Within SevenNet-l3i5 (machine-learned potential), Fe$_{6}$CoNi$_{3}$ (space group P4mm) is found to have a Voigt–Reuss–Hill shear modulus of 71.04 GPa, an E$_{Hill}$ of 169.9 GPa, a C11 of 222.7 GPa, a C12 of 6.51 GPa, a C13 of 63.09 GPa and a C33 of 132.8 GPa. Within LAK, ReWS$_{3}$Se (space group P3m1) (remark: doubtful: it includes the strain energy of another functional's geometry) is found to have a heat of formation of -0.51 eV/atom. Within PBEsol, PbCr$_{2}$O$_{5}$ (space group P2$_{1}$/m) (remark: not the ground state) is found to have a net spin moment of 0.00 μ_B/atom. CdPbTe$_{2}$ (space group P4/mmm) was studied in SG4, where its calculated band gap equals 0.00 eV. LuWO$_{4}$ (space group Cmmm) was studied in PBEsol, where its mean atomic volume equals 12.4 Å3/atom. Within OFR2, ZrAgGe (space group I4/mmm) is found to have a mean atomic volume of 18.1 Å3/atom. Within r2SCAN, MgLaNi$_{2}$P$_{2}$ (space group P$\bar{3}$m1) is found to have a heat of formation of -0.96 eV/atom. NiAgSn$_{8}$ (space group C222) was studied in PET-OMat-S (machine-learned potential) (remark: without LO-TO splitting), where its maximum zone-center phonon frequency (no LO-TO splitting) equals 167 1/cm. Within rev-vdW-DF2, Sc$_{2}$S (space group P$\bar{3}$m1) is found to have a mean atomic volume of 20.3 Å3/atom. Within LDA, SrCaNb$_{2}$O$_{6}$ (space group P4/mmm) is found to have a calculated band gap of 0.00 eV. Within PET-OMat-S (machine-learned potential), scheelite-type YVO$_{4}$ (space group I4$_{1}$/a) (+2.4% equibiaxial strain in (100)) is found to have an energy relative to the unstrained structure of 8.283 meV atom⁻¹ and an average in-plane stress (tensile positive) of 4.349 GPa. Li$_{8}$Si (space group I4/mmm) was studied in PET-OMAD-S (machine-learned potential), where its mean atomic volume equals 17.2 Å3/atom.